Simulation summary

1. CrWP₂ (space group P3m1): WC (remark: doubtful: it includes the strain energy of another functional's geometry) E_f -0.5 eV atom⁻¹
2. Ga₄ZnMgO₈ (space group F4̄3m): MACE-MPA-0 (machine-learned potential) E_f -2.1 eV atom⁻¹
3. MoTiN₂ (space group P3m1): WC (remark: doubtful: it includes the strain energy of another functional's geometry) E_f -1.4 eV atom⁻¹
4. Cu₃Ni₂Co (space group Pmmm): PBE E_f 0.0 eV atom⁻¹
5. TeSe₅ (space group C2): PBE E_f 0.0 eV atom⁻¹
6. Sn₂La₃Ca (space group P3̄m1): PBEsol (remark: doubtful: it includes the strain energy of another functional's geometry) E_f -0.6 eV atom⁻¹
7. RhMn (space group Pm3̄m): SevenNet-0 (machine-learned potential) E_f -0.2 eV atom⁻¹
8. AgGaTe2 (space group I-42d): PW91 E_f -0.2 eV atom⁻¹ [experiment: formation enthalpy -140.2 kJ/mol]
9. Sn2SSe (space group P21/m): rev-vdW-DF2 E_f -0.5 eV atom⁻¹
10. Ti4CN3 (space group R-3m): PET-OMAD-S (machine-learned potential) E_f -1.7 eV atom⁻¹
11. zinc metasilicate (ZnSiO₃) (space group C2/m): revPBE (remark: doubtful: it includes the strain energy of another functional's geometry) E_f -1.8 eV atom⁻¹ [experiment: ZnSiO3 (phase not stated): formation enthalpy -1260 kJ/mol, or -2.612 eV/atom (298 K)]
12. Al₂GaB₅N₈ (space group Pm): LDA (remark: doubtful: it includes the strain energy of another functional's geometry) E_f -1.2 eV atom⁻¹
13. Ga₃AlIn₂Sc₄N₁₀ (space group Cm): PBEsol E_f -1.0 eV atom⁻¹
14. Ni₃CoFe₈Mn₄ (space group I4mm): r2SCAN E_f -0.1 eV atom⁻¹
15. purple plague (Al2Au) (space group Fm-3m): LDA (remark: doubtful: it includes the strain energy of another functional's geometry) E_f -0.5 eV atom⁻¹ [experiment: formation enthalpy -30.2 kcal/mol (298 K)]
16. Li2F (space group P-3m1): RPBE (remark: doubtful: it includes the strain energy of another functional's geometry) E_f -1.8 eV atom⁻¹
17. Hf₃Si₃N₈ (space group P6̄): SevenNet-l3i5 (machine-learned potential) E_f -1.2 eV atom⁻¹
18. AlGa₂InO₆ (space group Cm): WC (remark: doubtful: it includes the strain energy of another functional's geometry) E_f -2.1 eV atom⁻¹
19. ordered Hf₀.₆₂₅Zr₀.₃₇₅Si (space group C2): PET-OMat-S (machine-learned potential) E_f -0.9 eV atom⁻¹
20. Hf6CN5 (space group C2/m): PET-MAD-S 1.6 (machine-learned potential) E_f -1.8 eV atom⁻¹
21. Li2Ge2TaNbO10 (space group P21/m): SevenNet-l3i5 (machine-learned potential) E_f -2.3 eV atom⁻¹
22. Al₂Ga₂PAs₃ (space group R3m): PBEsol (remark: doubtful: it includes the strain energy of another functional's geometry) E_f -0.4 eV atom⁻¹
23. SnSiO4 (space group Cmmm): r2SCAN E_f -2.2 eV atom⁻¹
24. Ge₃Si₂C (space group Cm): PBE (remark: doubtful: it includes the strain energy of another functional's geometry) E_f 0.2 eV atom⁻¹
25. NiAs-type vanadium monophosphide: PBEsol E_f -0.9 eV atom⁻¹ [experiment: formation enthalpy -255.2 kJ/mol (298 K, relative to red phosphorus)]
26. Ga2Al2AsSb3 (space group Pm): PET-MAD-S 1.6+D3(BJ) (machine-learned potential) E_f -0.3 eV atom⁻¹
27. Sn₃Ti₂S₅Se₅ (space group P3m1): SevenNet-l3i5+D3(BJ) (machine-learned potential) E_f -0.7 eV atom⁻¹
28. Ag2In (space group R-3m): PBE E_f 0.0 eV atom⁻¹
29. Ag₃Ca₃P₂As (space group P6̄2m): PET-MAD-S 1.6 (machine-learned potential) E_f -0.9 eV atom⁻¹
30. Hg3Zn3Te4Se2 (space group Cm): PET-MAD-S 1.6 (machine-learned potential) E_f -0.4 eV atom⁻¹
31. ThMnSe3 (space group Cmcm): SevenNet-l3i5 (machine-learned potential) (remark: not the ground state) E_f -1.2 eV atom⁻¹
32. ordered Hf₀.₂₅Zr₀.₇₅N (space group Pm3̄m): PBEsol E_f -1.9 eV atom⁻¹